Computed values

We ran HSE06 on tetragonal Al5FeRu4(110) surface [P4/mmm] (8.4 Å slab) (remark: doubtful) and found that its E_vac − EF is 4.8 eV.